transition-state theory on optB88-vdW//r2SCAN+rVV10 predicts that the reaction Ru(EtCp)(dmpd) → C14H19Ru* + H* (by C-H scission; Ru(EtCp)(dmpd) = (2,4-dimethylpentadienyl)(ethylcyclopentadienyl)ruthenium) at a full inhibitor layer of acetylacetone (enol) (bound by Hacac → C5H7O2* + ½ H2; 2.7 per nm²), less one molecule per cell, on Cu(111) (clean surface) (supercell area 1.48 nm², p_gas = 10 Pa) (remark: not checked against measurements; assumes that the H is carried off; the inhibitors move aside, over an unknown barrier; with estimated vibrations) has a log10 of the net rate per site in s⁻¹ at 150 °C, ignoring competing reactions of -5.2, a log10 of the net rate per site in s⁻¹ at 250 °C, ignoring competing reactions of -4.3 and a log10 of the net rate per site in s⁻¹ at 350 °C, ignoring competing reactions of -3.8.
transition-state theory on r2SCAN+rVV10 predicts that the reaction HfCl4 → HfCl3* + Cl* at a full inhibitor layer of benzoic acid (bound by PhCOOH → C7H5O2* + ½ H2; 2.0 per nm²) on bare W(110) (1.48 nm² cell, gas at 10 Pa) (remark: not checked against measurements; from a constrained structure, not a true saddle; no saddle was found; the inhibitors move aside, over an unknown barrier; the product can fall back, so it assumes a further step that takes 1 s; with estimated vibrations) has a log10 of the net rate per site in s⁻¹ at 150 °C, ignoring competing reactions of -4.9, a log10 of the net rate per site in s⁻¹ at 250 °C, ignoring competing reactions of -6.6 and a log10 of the net rate per site in s⁻¹ at 350 °C, ignoring competing reactions of -7.8.
transition-state theory on HSE06-D3(BJ)//r2SCAN+rVV10 gives the reaction O-H* + HfCl4 → O-HfCl3* + HCl at a full inhibitor layer of 1,2,4-triazole (bound by triazole + OH* → C2H2N3* + H2O; 4.2 per nm²), less one molecule per cell, on non-crystalline HfO₂ with 6.7 surface OH groups per square nanometer (supercell area 1.19 nm², p_gas = 10 Pa) (remark: not checked against measurements; an unconfirmed saddle; one patch of a glass that a learned potential made; other bonds change too; with estimated vibrations) a log10 of the net rate per site in s⁻¹ at 150 °C, ignoring competing reactions of -1.7, a log10 of the net rate per site in s⁻¹ at 250 °C, ignoring competing reactions of 1.1 and a log10 of the net rate per site in s⁻¹ at 350 °C, ignoring competing reactions of 1.7.
transition-state theory on rev-vdW-DF2//r2SCAN+rVV10 predicts that the reaction O-H* + Mn(iPr-amd)2 → O-Mn(iPr-amd)* + HiPr-amd (Mn(iPr-amd)2 = bis(N,N'-diisopropylacetamidinato)manganese) on non-crystalline SiO₂ with 4.1 surface OH groups per square nanometer (supercell area 1.45 nm², p_gas = 10 Pa) (remark: this method missed its lab check on sticking probabilities; an upper limit; no saddle was found; one patch of a glass that a learned potential made; the slab has a lower form) has a log10 of the net rate per site in s⁻¹ at 150 °C, ignoring competing reactions of 4.1, a log10 of the net rate per site in s⁻¹ at 250 °C, ignoring competing reactions of 4.1, a log10 of the net rate per site in s⁻¹ at 350 °C, ignoring competing reactions of 4.1 and a log10 of the net rate per site in s⁻¹ at 450 °C, ignoring competing reactions of 4.0.
transition-state theory on optB88-vdW//r2SCAN+rVV10 predicts that the reaction [C4H9S]* + AlEt3 → Et* + [C4H9S]AlEt2 (AlEt3 = triethylaluminium) at a full inhibitor layer of butanethiol (bound by BuSH → C4H9S* + ½ H2; 5.7 per nm²) on Ru(0001) (clean surface) (supercell area 1.57 nm², p_gas = 10 Pa) (remark: not checked against measurements; from a constrained structure, not a true saddle; the final products' energy is unknown; with estimated vibrations) has a log10 of the net rate per site in s⁻¹ at 150 °C, ignoring competing reactions of -37.0, a log10 of the net rate per site in s⁻¹ at 250 °C, ignoring competing reactions of -30.4 and a log10 of the net rate per site in s⁻¹ at 350 °C, ignoring competing reactions of -26.0.
transition-state theory on r2SCAN+rVV10 gives the reaction [C6H5N]H* + Ru(EtCp)2 → [C6H5N]Ru(EtCp)* + EtCpH (Ru(EtCp)2 = bis(ethylcyclopentadienyl)ruthenium) at a full inhibitor layer of aniline (bound by aniline → C6H6N* + H*; 2.7 per nm²) on unpassivated (010)-oriented NiSi (Pnma axes, with b the smallest lattice constant) (supercell area 1.13 nm², p_gas = 10 Pa) (remark: not checked against measurements; from a constrained structure, not a true saddle; other bonds change too; the final products' energy is unknown; the slab has a lower form; with estimated vibrations) a log10 of the net rate per site in s⁻¹ at 150 °C, ignoring competing reactions of -35.6, a log10 of the net rate per site in s⁻¹ at 250 °C, ignoring competing reactions of -29.0 and a log10 of the net rate per site in s⁻¹ at 350 °C, ignoring competing reactions of -24.6.
transition-state theory on rev-vdW-DF2//r2SCAN+rVV10 predicts that the reaction MoO2Cl2 → MoO2Cl* + Cl* at a full inhibitor layer of 3-hexyne (bound by hexyne + H* → C6H11*; 2.8 per nm²), less one molecule per cell, on Co native oxide surface model: wurtzite CoO(0001), 5.7 OH/nm², all bridging (supercell area 1.40 nm², p_gas = 10 Pa) (remark: not checked against measurements; a lower path may exist; a surface atom is drawn up, over an unknown barrier; from a constrained structure, not a true saddle; the rate leaves out the wait in a deeper state, so may be far too fast; the reference layer relaxed to a lower form; the top may be a constrained point on the way into the layer; this method nearly closes the oxide's gap; with estimated vibrations) has a log10 of the net rate per site in s⁻¹ at 250 °C, ignoring competing reactions of -4.6, a log10 of the net rate per site in s⁻¹ at 400 °C, ignoring competing reactions of -1.3 and a log10 of the net rate per site in s⁻¹ at 550 °C, ignoring competing reactions of -2.7.
transition-state theory on rev-vdW-DF2//r2SCAN+rVV10 predicts that the reaction Ru(EtCp)* + H2 → RuH* + EtCpH on amorphous Al₂O₃ surface with an OH density of 7.2 nm⁻² and chemisorbed O-Ru(EtCp)* formed when Ru(EtCp)(NC4H4) reacts at O-H* and releases pyrrole (supercell area 1.11 nm², p_gas = 10 Pa) (remark: not checked against measurements; from a constrained structure, not a true saddle; one patch of a glass that a learned potential made; the precursor's own reaction is doubtful; the reference surface relaxed to a lower form; the slab has a lower form; with estimated vibrations) has a log10 of the net rate per site in s⁻¹ at 150 °C, ignoring competing reactions of -36.7, a log10 of the net rate per site in s⁻¹ at 250 °C, ignoring competing reactions of -28.3, a log10 of the net rate per site in s⁻¹ at 350 °C, ignoring competing reactions of -22.5 and a log10 of the net rate per site in s⁻¹ at 450 °C, ignoring competing reactions of -18.4.